Simulation summary

| crystal | space group | theory | remark | formation energy [eV/atom] |
|---|---|---|---|---|
| ordered Ba0.75Sr0.25PdTe | C2 | optB88-vdW | doubtful: it includes the strain energy of another functional's geometry | -1.25 |
| Ge3 Ni1 Pt5 | Amm2 | HSE06 hybrid DFT | doubtful: it includes the strain energy of another functional's geometry | -0.53 |